Ru(0001) surface with a 1/4 ML p(2×2) oxygen adlayer in hcp hollow sites, surface Ru atom (bonded to O and 9 Ru, and to O of the adsorbate; 1.1 Å below the adsorbate-free surface's top heavy atom; one of 4 alike) beside reacted O2 (split into 2 × O (on Ru)), areal coverage of 0.99 per square nanometer by RPBE ΔSCF on r²SCAN+rVV10 geometries (remark: other products may be lower) -> Ru 3d5/2 binding energy (referenced to the Fermi level, calibrated to one measured line) 280.32 eV, Ru 3d5/2 binding energy shift relative to the substrate peak 0.32 eV
low quartz (SiO2), Fe_Si defect, charge 0, spin 2, about C2 symmetry, nucleus: O with 1 Si at 1.62 Å and 1 Fe at 1.74 Å, 1.74 Å from the atom with the most spin, mean of 2 alike by HSE06 -> ¹⁷O HFC principal value Aii (lowest in magnitude) -8.24 MHz, principal component of A(¹⁷O) with the second-largest magnitude -19.9 MHz, largest-magnitude principal value of the ¹⁷O hyperfine tensor -25.5 MHz, core-polarisation term of the isotropic ¹⁷O HFCC 3.14 MHz
scandium-doped wurtzite GaN (4.17% of cation sites), fully relaxed, single Ga46Sc2N48 SQS, single domain by r²SCAN+rVV10 (remark: not checked against measurements) -> piezoelectric coefficient e33 0.87 C/m², piezoelectric coefficient e31 -0.45 C/m², piezoelectric coefficient e15 -0.31 C/m², effective piezoelectric stress coefficient e31,f of a clamped film -0.69 C/m²
amorphous Ga-Zn oxide (Ga:Zn = 1:1), O atom (bonded to 2 Ga and 1 Zn; 3.28 Å from the defect) at an O vacancy holding one H (charge +1; as H on metal; the missing O was bonded to 2 Ga and 2 Zn; nearest metals Zn at 1.6 Å, Zn at 1.9 Å, Ga at 3.1 Å, Zn at 3.1 Å and Ga at 3.2 Å) by HSE06 on r²SCAN geometries (remark: such values missed their lab check; a learned potential made the glass; includes a lasting rearrangement of the glass) -> C_Q(¹⁷O) 6.82 MHz
N sitting interstitially at the (211) twin boundary in MoSi2 (C11b structure), solute in its most stable interstitial site, area per solute 0.85 nm² by r²SCAN (remark: not checked against measurements) -> energy of the segregated solute minus that of the solute at an interstitial site in bulk MoSi2 -2.26 eV
polar orthorhombic (Pca21) Hf0.5Zr0.5O2 with Mn on 6.25% of the cation sites and compensating vacancies on 3.12% of the O sites, stress-free, one quasi-random Hf15Zr15Mn2O62 cell, uniform polarization reversal with the polar and spacer layers swapping roles by r²SCAN+rVV10 (remark: not checked against measurements) -> barrier height for polarization switching 60.4 meV per formula unit, energy of the switched state referenced to the as-built state, dopants staying on the same sites 38.8 meV per formula unit, c-axis spontaneous polarization, half the polarization change on switching 48.3 μC cm⁻²
amorphous In-Ga-Zn oxide (In:Ga:Zn = 3:2:1), O atom (bonded to 1 In and 2 Ga at 1.86 to 2.07 Å), defect-free, quenched sample 2 by r²SCAN with semicore states (remark: such values missed their lab check; a learned potential made the glass) -> C_Q(¹⁷O) 6.31 MHz
the gas-phase dissociation HCOF → CHF + O by r²SCAN-D4//ωB97X-D3(BJ) (remark: not checked against measurements) -> bond dissociation energy at 0 K 8.11 eV
the reaction CHCCHCHCC* + O* → CCCHCHCC* + OH* on Mo(110) by r²SCAN+rVV10//rev-vdW-DF2 (remark: the same calculation in rev-vdW-DF2 missed its lab check) -> energy barrier measured from the isolated adsorbed reactants 1.94 eV
product complex of the gas-phase ligand exchange SiH3N(CH3)2 + Al(C2H5)3 → SiH2(CH2CH3)(N(CH3)2) + AlH(C2H5)2, multiplicity = 1 by ωB97X-D3(BJ) -> entropy relative to the separated reactants at 298 K and 1 bar -208.1 J/(mol K), length of the additional N-Al bond between the two reactants 2.06 Å, bond order (Mayer) of the additional N···Al bonding interaction between the reactants 0.47, overall charge on the first reactant's atoms by Hirshfeld (stockholder) partitioning 0.13 e
gas-phase dissociative electron attachment e⁻ + GaMe2(CH2tBu) → GaMe(CH2tBu)⁻ + CH3 by B2GP-PLYP-D3(BJ)//ωB97X-D3(BJ) (remark: not checked against measurements) -> reaction threshold energy from thermochemistry at 0 K 2.12 eV
β-Si3N4, Ir_Si defect, atoms exchanged with reservoirs of the pure elements by rev-vdW-DF2 with HSE06 band edges (remark: not checked against measurements) -> defect formation energy at mid-gap 7.76 eV, defect charge state q (EF at midgap) 0.00 e
gas-phase reaction BH2N(C(CH3)(NCH(CH3)2))(CH(CH3)2) → BH2N(C(CH3)(NCH(CH3)2))(CHCH3) + CH3 by a collision-limit estimate on r²SCAN-D4//PBE0-D3(BJ) with Lindemann falloff (remark: not checked against measurements) -> log10 of an upper bound on the rate constant in s⁻¹ at 300 °C, in 100 Pa of N2 -6.5
bare m-HfO2(001) surface, ordered monolayer of the phosphonic acid C12H27O3P (R-PO(OH)2 → RPO3H* + H*, R = dodecyl, H* on a surface anion), 3.79 molecules/nm², 1 per cell by rev-vdW-DF2 (remark: this kind of calculation missed its lab check; such changes were mostly too negative; includes a rearrangement of the surface) -> change in work function after coating, taken as the vacuum-level step with band bending neglected -1.57 eV
perovskite (CaTiO3)_8 cell with Y occupying 1 and Nb occupying 1 of the Ti positions, minimum-energy configuration among those sampled, fully optimized, P1 symmetry, a ≤ b ≤ c in pseudocubic notation by PBEsol (remark: the same calculation in PBEsol on the r2SCAN+rVV10 structure missed its lab check) -> ε∞ along a 5.63, high-frequency dielectric constant along b 5.60, optical-frequency dielectric constant for E ∥ c 5.44
interstitial boron at the Σ = 5 (310)[001] symmetrical tilt grain boundary in fluorite-type CoSi2, 1 solute atom per 0.89 nm² by RPBE (remark: not checked against measurements; the host has moments that may be an artifact; the fracture surfaces are metastable) -> Rice-Wang strengthening energy per solute atom (positive = strengthening, negative = embrittling), solute left at its as-cleaved site 0.05 eV
GaSb, Mg_Ga defect, -1 charge state, 1 × 10²⁰ defects per cm³, at 300 K within the relaxation time approximation, excluding scattering by free carriers by HSE06 (partly with r²SCAN force constants) + T-matrix and Boltzmann transport (remark: the same calculation in r2SCAN missed its lab check on dopants that give free carriers; the defect's scattering is probably a little low) -> ν at 50% cumulative κL 1.1 THz, phonon mean free path ℓ at which the normalised accumulated κ is 50% 460 nm
interstitial H in amorphous InGaZnO4 of low density (4.75 g/cm³), charge +1, as a hydroxyl whose O is bonded to In at 2.20 Å, In at 2.25 Å, In at 2.34 Å, with the next O 2.34 Å from H by r²SCAN (remark: a learned potential made the glass; this method's wavenumbers just missed their lab check) -> ω(O-H), harmonic stretch 3650 cm-1, O–H distance 0.972 Å, net Bader charge of H 0.58 e
H-for-O substitution at the (100)-plane 180° ferroelectric domain wall in o-phase (Pca2_1) Hf0.5Zr0.5O2, with the tetragonal pattern reversed and the polar layers in register, cations ordered in planes that alternate along c, charge +1, defect at (0.25, 0.75, 0.25) of the non-polar parent's cell, 3-fold O site, one defect per 51 Å² of wall by LDA on r²SCAN+rVV10 geometries (remark: not checked against measurements; the two domains differ here, though by symmetry they shouldn't; the wall doesn't stay at some places; the wall slides freely from some places; uncorrected for its images' field, which can attract the wall) -> defect-to-DW binding energy (positive means attraction) 0.305 eV
Si0.5Ge0.5(100)-(2×1), with one H on each dimer atom, reaction Ge-H* + SiHCl3 → Ge-Cl* + SiH2Cl2, 1.22 nm² cell, gas at 10 Pa by transition-state theory on r²SCAN+rVV10 (remark: this method missed its lab check on sticking probabilities; one random arrangement of the alloy) -> Arrhenius activation energy at 250 °C, relative to the adsorbed state 1.41 eV, log10 of the pre-exponential factor for the reaction from the adsorbed state in s⁻¹ at 250 °C 12.3, lg(k/s⁻¹) for the reaction starting from the adsorbed state, 250 °C -1.3, log10 of the backward rate constant (s⁻¹) at 250 °C 0.8, base-10 logarithm of the reactive sticking coefficient, 250 °C -15.2
amorphous In-Ga-Zn-O (In:Ga:Zn = 2:1:2), 28 Zn atoms, non-defective cell, melt-quench realization 4 by r²SCAN (remark: such values missed their lab check; a learned potential made the glass) -> all-site mean magnitude of C_Q (eQV_zz/h) for ⁶⁷Zn 21.3 MHz, mean absolute ⁶⁷Zn quadrupolar coupling constant C_Q over the 22 sites coordinated by 4 O atoms 21.6 MHz, mean absolute ⁶⁷Zn quadrupolar coupling constant C_Q over the 5 sites coordinated by 5 O atoms 18.9 MHz
silicon (100)-(2×1) with a single fluorine on each dimer atom, etch step (*Ge)2SiF2 + HF(g) → (*Ge)SiF3 + *GeH (HF breaking the Si-Ge back bond; once the site has reacted with 1 F2; Ge in place of three of the site's Si neighbours), surface area of 1.18 nm² per cell by HSE06-D3(BJ)//r²SCAN+rVV10 with a ωB97M-V cluster correction (remark: r2SCAN+rVV10 missed its lab check on barriers) -> intrinsic barrier from the adsorbed state 1.33 eV, energy of the TS referenced to the separated reactants 1.04 eV, Eb,rev 2.13 eV, overall barrier height, max(Ej − Ei) for state j after state i 1.33 eV
H interstitial in amorphous In-Zn-O (In:Zn = 1:2), sample #5 (156 atoms), Fermi level at the CBM, relative to ½H2 by HSE06 (relaxed in HSE06) (remark: a learned potential made the glass; the activation energy is too high, to judge by measurements) -> formation plus migration energy for long-range diffusion, from the lowest-energy site, charge state +1 0.04 eV
InP in F-43m, slip by 1/2[1-10] on (111), glide-set slip by LDA on r²SCAN geometries (remark: not checked against measurements) -> unstable stacking energy, atoms relaxed laterally as well as along the fault normal 1166 mJ/m²